Simulation summary

According to RPBE, Th diffusion along the coincidence interface of Ir(111) with Ti-terminated TiN(111) (matched at 16:13 surface cells, rotated by 13.9°, TiN strained by 0.8% and 0.8%) (remark: the same calculation in r2SCAN missed its lab check; an idealized interface) has a relative stability of substitutional Th (energy above the lowest-energy Th state there) of 0.00 eV and a substitutional thorium–iridium vacancy pair energy relative to the most stable thorium state there of 0.18 eV.

At the RPBE level, Th interface diffusion at the Ir(111) ∥ TaN(0001) CSL interface (WC-type TaN, N termination) (coincidence-site match of 16:13 surface cells, θ = 13.9°, TaN strain 2.7%, 2.7%) (remark: the same calculation in r2SCAN missed its lab check; an idealized interface) shows a relative stability of substitutional Th (energy above the lowest-energy Th state there) of 0.51 eV, a substitutional thorium–iridium vacancy pair energy relative to the most stable thorium state there of 0.00 eV and an excess energy of interstitial or interstitialcy Th over the most favorable Th state there of 1.12 eV.